DFT results

r2SCANh run on Ag4O2N2S [Pc, no. 7], no spin finished: energy of formation = 0.0 eV/atom
DFT (r2SCAN) run on (0001) ScPa2KP4 surface [R-3m, no. 166], another cut (remark: may be polar) finished: surface energy = 0.8 J/m2